First-principles data

At the DFT-r2SCAN level, Au2Zn5 in C2/c, No. 15 shows an elastic modulus c11 of 128 GPa, an elastic modulus c12 of 87.8 GPa, an elastic modulus c13 of 89.4 GPa, an elastic modulus c22 of 140 GPa, an elastic modulus c23 of 103 GPa and an elastic modulus c33 of 117 GPa. At the DFT-r2SCAN level, InNb5 in Cmmm, No. 65 shows an elastic modulus c44 of 51.1 GPa, an elastic modulus c55 of 78.9 GPa and an elastic modulus c66 of 55.6 GPa. According to DFT-r2SCAN, Eu3Ga4Ge6 in C2/m has an elastic modulus c11 of 103 GPa, an elastic modulus c12 of 46.0 GPa, an elastic modulus c13 of 26.9 GPa, an elastic modulus c22 of 115 GPa, an elastic modulus c23 of 40.2 GPa and an elastic modulus c33 of 105 GPa. At the r2SCAN+rVV10 level, Mo2O11Se2Sr in P-1, No. 2 shows an elastic modulus c45 of 5.2 GPa, an elastic modulus c46 of -2.3 GPa and an elastic modulus c56 of 1.5 GPa.